First-principles data

r2SCAN gives trigonal Ca9Ge3N2 in P-3m1 a principal EFG component Vzz at the N site of 0.08 ×10²¹ V/m², an EFG asymmetry parameter η at the N site of 0.00, a magnitude of e²qQ/h at the N site of 0.040 MHz and a highest ν_NQR(N) of 0.030 MHz. r2SCAN gives tetragonal Mg-V-Ni compound MgV2Ni9 in P4/mmm a principal EFG component Vzz at the Mg site of 0.10 ×10²¹ V/m², an EFG asymmetry parameter η at the Mg site of 0.00, a magnitude of e²qQ/h at the Mg site of 0.504 MHz, a highest ν_NQR(Mg) of 0.151 MHz, a principal EFG component Vzz at the V site of 0.42 ×10²¹ V/m² and an EFG asymmetry parameter η at the V site of 0.00. r²SCAN+rVV10 predicts that orthorhombic BaYAuSeS2 in Cmcm has a principal EFG component Vzz at the Ba site of -2.81 ×10²¹ V/m², an EFG asymmetry parameter η at the Ba site of 0.72, a magnitude of e²qQ/h at the Ba site of 16.0 MHz, a highest ν_NQR(Ba) of 8.68 MHz, a principal EFG component Vzz at the Y site of 3.31 ×10²¹ V/m² and an EFG asymmetry parameter η at the Y site of 0.00. r2SCAN predicts that orthorhombic barium magnesium aluminum silicide Ba2MgAlSi2 in Ibam has a principal EFG component Vzz at the Si site of -1.22 ×10²¹ V/m² and an EFG asymmetry parameter η at the Si site of 1. r2SCAN predicts that tetragonal CuPS3 in P42/mnm has a principal EFG component Vzz at the Cu site of -1.21 ×10²¹ V/m², an EFG asymmetry parameter η at the Cu site of 0.00, a magnitude of e²qQ/h at the Cu site of 6.45 MHz, a highest ν_NQR(Cu) of 3.23 MHz, a principal EFG component Vzz at the P site of -2.82 ×10²¹ V/m² and an EFG asymmetry parameter η at the P site of 0.55. r2SCAN predicts that orthorhombic strontium palladium rhodium nitride Sr2PdRhN2 in Pmmm has a principal EFG component Vzz at the Sr site of -4.19 ×10²¹ V/m², an EFG asymmetry parameter η at the Sr site of 0.42, a magnitude of e²qQ/h at the Sr site of 30.9 MHz, a highest ν_NQR(Sr) of 5.08 MHz, a principal EFG component Vzz at the Rh site of -15.3 ×10²¹ V/m² and an EFG asymmetry parameter η at the Rh site of 0.16. r2SCAN gives Rb2PdF6 in Fm-3m a principal EFG component Vzz at the Rb site of 0.00 ×10²¹ V/m², a principal EFG component Vzz at the Pd site of 0.00 ×10²¹ V/m², a principal EFG component Vzz at the F site of 21.0 ×10²¹ V/m² and an EFG asymmetry parameter η at the F site of 0.00. r²SCAN+rVV10 gives monoclinic bismuth chromium selenide BiCrSe2 in P21/m a principal EFG component Vzz at the Bi site of 58.6 ×10²¹ V/m², an EFG asymmetry parameter η at the Bi site of 0.01, a magnitude of e²qQ/h at the Bi site of 598 MHz, a highest ν_NQR(Bi) of 99.6 MHz, a principal EFG component Vzz at the Cr site of 0.69 ×10²¹ V/m² and an EFG asymmetry parameter η at the Cr site of 0.50. r2SCAN predicts that Ti2Cr4C3As3 in C2/c has a principal EFG component Vzz at the Ti site of -1.21 ×10²¹ V/m², an EFG asymmetry parameter η at the Ti site of 0.65, a magnitude of e²qQ/h at the Ti site of 7.22 MHz and a highest ν_NQR(Ti) of 1.48 MHz. r2SCAN predicts that tetragonal BeCdSi2As4 in I-4 has a principal EFG component Vzz at the As site of -15.1 ×10²¹ V/m², an EFG asymmetry parameter η at the As site of 0.87, a magnitude of e²qQ/h at the As site of 114 MHz and a highest ν_NQR(As) of 63.5 MHz. r2SCAN gives LaZn3N3 in P63/mmc a principal EFG component Vzz at the La site of -8.42 ×10²¹ V/m², an EFG asymmetry parameter η at the La site of 0.00, a magnitude of e²qQ/h at the La site of 41.9 MHz and a highest ν_NQR(La) of 8.99 MHz. r2SCAN gives monoclinic Cu2Si2AsP3 in C2 a principal EFG component Vzz at the As site of -8.14 ×10²¹ V/m², an EFG asymmetry parameter η at the As site of 0.90, a magnitude of e²qQ/h at the As site of 61.2 MHz and a highest ν_NQR(As) of 34.5 MHz. r2SCAN predicts that monoclinic lithium chromium vanadium selenide Li3CrV2Se6 in C2/m has a principal EFG component Vzz at the Cr site of 1.85 ×10²¹ V/m², an EFG asymmetry parameter η at the Cr site of 0.69, a magnitude of e²qQ/h at the Cr site of 6.72 MHz, a highest ν_NQR(Cr) of 3.62 MHz, a principal EFG component Vzz at the V site of -2.49 ×10²¹ V/m² and an EFG asymmetry parameter η at the V site of 0.49. r2SCAN predicts that CaZrTiIr2 in I-4m2 has a principal EFG component Vzz at the Ca site of 1.65 ×10²¹ V/m², an EFG asymmetry parameter η at the Ca site of 0.00, a magnitude of e²qQ/h at the Ca site of 1.63 MHz, a highest ν_NQR(Ca) of 0.349 MHz, a principal EFG component Vzz at the Zr site of 8.35 ×10²¹ V/m² and an EFG asymmetry parameter η at the Zr site of 0.00. r2SCAN gives monoclinic rubidium iridium oxide Rb4IrO4 in C2/m a principal EFG component Vzz at the O site of -7.35 ×10²¹ V/m², an EFG asymmetry parameter η at the O site of 0.08, a magnitude of e²qQ/h at the O site of 4.55 MHz and a highest ν_NQR(O) of 1.36 MHz. r2SCAN predicts that NiCoSe4 in P21/c has a principal EFG component Vzz at the Ni site of -1.47 ×10²¹ V/m², an EFG asymmetry parameter η at the Ni site of 0.41, a magnitude of e²qQ/h at the Ni site of 5.77 MHz, a highest ν_NQR(Ni) of 2.97 MHz, a principal EFG component Vzz at the Co site of -2.06 ×10²¹ V/m² and an EFG asymmetry parameter η at the Co site of 0.52.